Simulation summary

amorphous In-Zn oxide (In:Zn = 1:3), O atom (bonded to 2 In and 1 Zn; 3.79 Å from the defect) at interstitial H (charge -1; as a hydroxyl; nearest metals Zn at 2.5 Å, Zn at 2.6 Å, Zn at 2.7 Å, Zn at 2.7 Å and In at 2.9 Å) by r2SCAN (remark: not checked against measurements; a learned potential made the glass; it may ionize in a larger cell; metals trap two of the electrons, and in HSE06 such forms are almost never as stable as charge +1; includes a lasting rearrangement of the glass; without the cell's charged background, about 0.2 eV higher per unit of positive charge; with the core hole its sign may differ) → O 1s XPS binding energy shift (initial-state approximation) referenced to the mean of all O sites in the defect-free film -0.28 eV, initial-state O 1s core-level shift (CLS) from the same atom's binding energy in the pristine structure 0.00 eV
a-In-Zn-O (cation ratio In:Zn = 1:2), O atom (bonded to 4 Zn; 3.31 Å from the defect) at an O vacancy (charge 0; the missing O was bonded to 5 Zn; nearest metals Zn at 1.7 Å, Zn at 1.8 Å, Zn at 2.0 Å, Zn at 2.1 Å and Zn at 2.5 Å) by r2SCAN (remark: not checked against measurements; a learned potential made the glass; it may ionize in a larger cell; with the core hole its sign may differ) → O 1s XPS binding energy shift (initial-state approximation) referenced to the mean of all O sites in the defect-free film -0.26 eV, initial-state O 1s core-level shift (CLS) from the same atom's binding energy in the pristine structure -0.10 eV
a-Ga-Zn-O (cation ratio Ga:Zn = 1:5), O atom (bonded to 4 Zn; 3.57 Å from the defect) at an O vacancy (charge +2; the missing O was bonded to 1 Ga and 3 Zn; nearest metals Zn at 2.3 Å, Zn at 2.4 Å, Zn at 2.5 Å, Ga at 3.1 Å and Zn at 3.4 Å) by r2SCAN (remark: not checked against measurements; a learned potential made the glass; includes a lasting rearrangement of the glass; without the cell's charged background, about 0.2 eV higher per unit of positive charge; with the core hole its sign may differ) → O 1s XPS binding energy shift (initial-state approximation) referenced to the mean of all O sites in the defect-free film 0.36 eV, initial-state O 1s core-level shift (CLS) from the same atom's binding energy in the pristine structure 0.29 eV
a-Ga-Zn-O (cation ratio Ga:Zn = 2:1), O atom (bonded to 1 Ga and 3 Zn; 3.39 Å from the defect) at an O vacancy (charge +2; the missing O was bonded to 2 Ga and 2 Zn; nearest metals Ga at 2.1 Å, Ga at 2.3 Å, Zn at 2.4 Å, Zn at 2.7 Å and Ga at 3.6 Å) by r2SCAN (remark: not checked against measurements; a learned potential made the glass; without the cell's charged background, about 0.2 eV higher per unit of positive charge; with the core hole its sign may differ) → O 1s XPS binding energy shift (initial-state approximation) referenced to the mean of all O sites in the defect-free film 0.33 eV, initial-state O 1s core-level shift (CLS) from the same atom's binding energy in the pristine structure 0.20 eV
a-In-Ga-O (cation ratio In:Ga = 3:1), O atom (bonded to 4 In; 2.87 Å from the defect) at interstitial H (charge +1; as a hydroxyl; nearest metals In at 2.7 Å, In at 2.7 Å, In at 2.8 Å, In at 2.9 Å and In at 3.0 Å) by r2SCAN (remark: not checked against measurements; a learned potential made the glass; includes a lasting rearrangement of the glass; without the cell's charged background, about 0.2 eV higher per unit of positive charge; with the core hole its sign may differ) → O 1s XPS binding energy shift (initial-state approximation) referenced to the mean of all O sites in the defect-free film 0.18 eV, initial-state O 1s core-level shift (CLS) from the same atom's binding energy in the pristine structure -0.04 eV
amorphous In-Ga-Zn oxide (In:Ga:Zn = 2:1:3), O atom (bonded to 1 In and 2 Zn; to 2 In and 2 Zn without the defect; 3.00 Å from the defect) at an O vacancy holding one H (charge +1; as H on metal; the missing O was bonded to 1 Ga and 3 Zn; nearest metals Zn at 1.8 Å, Zn at 2.0 Å, Zn at 2.3 Å, Ga at 2.9 Å and Zn at 3.4 Å) by r2SCAN (remark: not checked against measurements; a learned potential made the glass; without the cell's charged background, about 0.2 eV higher per unit of positive charge; with the core hole its sign may differ) → O 1s XPS binding energy shift (initial-state approximation) referenced to the mean of all O sites in the defect-free film -0.24 eV, initial-state O 1s core-level shift (CLS) from the same atom's binding energy in the pristine structure 0.10 eV
a-In-Ga-O (cation ratio In:Ga = 1:2), O atom (bonded to 1 In and 2 Ga; 3.63 Å from the defect) at interstitial H (charge +1; as a hydroxyl; nearest metals Ga at 2.3 Å, Ga at 2.4 Å, In at 2.8 Å, Ga at 3.0 Å and Ga at 3.0 Å) by r2SCAN (remark: not checked against measurements; a learned potential made the glass; without the cell's charged background, about 0.2 eV higher per unit of positive charge; with the core hole its sign may differ) → O 1s XPS binding energy shift (initial-state approximation) referenced to the mean of all O sites in the defect-free film 0.09 eV, initial-state O 1s core-level shift (CLS) from the same atom's binding energy in the pristine structure 0.07 eV
a-InGaZnO (In:Ga:Zn = 3:2:1), O atom (bonded to 2 In and 1 Ga; 3.04 Å from the defect) at an O vacancy holding two H (charge 0; as two H on metals; the missing O was bonded to 2 In and 1 Ga; nearest metals Ga at 2.0 Å, In at 2.0 Å, In at 2.2 Å, Ga at 3.2 Å and Ga at 3.4 Å) by r2SCAN (remark: not checked against measurements; a learned potential made the glass; with the core hole its sign may differ) → O 1s XPS binding energy shift (initial-state approximation) referenced to the mean of all O sites in the defect-free film -0.03 eV, initial-state O 1s core-level shift (CLS) from the same atom's binding energy in the pristine structure 0.00 eV
a-InGaZnO (In:Ga:Zn = 2:3:1), O atom (neighbours Ga at 1.86 Å (which has 4 O), Ga at 2.06 Å (6 O), In at 2.20 Å (5 O), In at 2.23 Å (5 O)), quenched structure 4, no defects by r2SCAN (remark: not checked against measurements; a learned potential made the glass) → O 1s XPS binding energy shift (initial-state approximation) referenced to the mean of all O sites in the defect-free film 0.68 eV
a-InGaZnO (In:Ga:Zn = 1:3:6), O atom (bonded to 2 In and 2 Zn; 2.71 Å from the defect) at interstitial H (charge -1; as H on metal; nearest metals Zn at 1.7 Å, Zn at 1.8 Å, Zn at 1.9 Å, Zn at 2.4 Å and Ga at 3.1 Å) by r2SCAN (remark: not checked against measurements; a learned potential made the glass; usually not the lowest form at this charge; includes a lasting rearrangement of the glass; without the cell's charged background, about 0.2 eV higher per unit of positive charge; with the core hole its sign may differ) → O 1s XPS binding energy shift (initial-state approximation) referenced to the mean of all O sites in the defect-free film -0.56 eV, initial-state O 1s core-level shift (CLS) from the same atom's binding energy in the pristine structure -0.22 eV
a-Ga-Zn-O (cation ratio Ga:Zn = 5:1), O atom (bonded to 2 Ga and 1 Zn; 3.43 Å from the defect) at an O vacancy holding one H (charge +1; as H on metal; the missing O was bonded to 3 Ga; nearest metals Ga at 1.8 Å, Ga at 1.8 Å, Ga at 2.0 Å, Zn at 2.9 Å and Ga at 3.0 Å) by r2SCAN (remark: not checked against measurements; a learned potential made the glass; without the cell's charged background, about 0.2 eV higher per unit of positive charge; with the core hole its sign may differ) → O 1s XPS binding energy shift (initial-state approximation) referenced to the mean of all O sites in the defect-free film 0.35 eV, initial-state O 1s core-level shift (CLS) from the same atom's binding energy in the pristine structure -0.12 eV
amorphous In-Ga-Zn oxide (In:Ga:Zn = 1:1:2), O atom (bonded to 1 In and 2 Ga; 3.55 Å from the defect) at interstitial H (charge -1; as a hydroxyl; nearest metals Zn at 2.4 Å, Zn at 2.5 Å, Zn at 2.5 Å, Ga at 2.5 Å and Zn at 2.9 Å) by r2SCAN (remark: not checked against measurements; a learned potential made the glass; it may ionize in a larger cell; metals trap two of the electrons, and in HSE06 such forms are almost never as stable as charge +1; without the cell's charged background, about 0.2 eV higher per unit of positive charge; with the core hole its sign may differ) → O 1s XPS binding energy shift (initial-state approximation) referenced to the mean of all O sites in the defect-free film 0.54 eV, initial-state O 1s core-level shift (CLS) from the same atom's binding energy in the pristine structure 0.08 eV
a-InGaZnO (In:Ga:Zn = 1:4:1), O atom (bonded to 2 Ga and 1 Zn; 3.24 Å from the defect) at an O vacancy holding one H (charge -1; as H on metal; the missing O was bonded to 3 Ga; nearest metals Ga at 1.6 Å, Ga at 1.7 Å, Ga at 2.1 Å, Ga at 3.4 Å and Ga at 3.5 Å) by r2SCAN (remark: not checked against measurements; a learned potential made the glass; metals trap two of the electrons, and in HSE06 such forms are almost never as stable as charge +1; without the cell's charged background, about 0.2 eV higher per unit of positive charge; with the core hole its sign may differ) → O 1s XPS binding energy shift (initial-state approximation) referenced to the mean of all O sites in the defect-free film -0.03 eV, initial-state O 1s core-level shift (CLS) from the same atom's binding energy in the pristine structure -0.08 eV